First-principles data

Formula & Symmetry & Case & Theory & Result \\
\hline
HfTiSi2 & P4/mmm & - & RPBE & density of states within about 0.2 eV of the Fermi energy 0.267 states/eV per atom; average Fermi velocity 3.327 10⁵ m/s \\
half-Heusler lithium zinc arsenide & F-43m & -2% (001) biaxial strain & PET-OMat-S+D3(BJ) (machine-learned potential) & elastic strain energy 5.361 meV/atom; average in-plane stress (tensile positive) -2.705 GPa \\